* aqueous [Sc(H3SiO4)(OH)(H2O)4]⁺, octahedral, singlet, ligand bound by 1 O, protonated at O ×3; ligand, in any protonation state: silicate: B3LYP-D4/C-PCM with no outer waters (remark: a structure keeps a stray imaginary mode) maximum harmonic vibrational wavenumber 3838 cm^-1